Calculated properties

* BaMo3Te3 in P63/m: r2SCAN+SOC cell volume per atom 27 Å3/atom
* In₅N₂P₃ in #8: r²SCAN cell volume per atom 21 Å3/atom
* La₈P₄S₃ in #12: r²SCAN cell volume per atom 28 Å3/atom
* In4Al2P3Sb2As in R3: PET-OMat-S (machine-learned potential) cell volume per atom 28 Å3/atom
* CuAuRb₂Te₂ in #12: PBEsol cell volume per atom 38 Å3/atom
* Ta₂AgNaN₄ in #82: vdW-DF3-opt1 cell volume per atom 15 Å3/atom
* SnHgLa₄Ag₂ in #47: HSE06 cell volume per atom 29 Å3/atom
* AlGaInCoIr₂Ti₃ in #6: PBEsol cell volume per atom 15 Å3/atom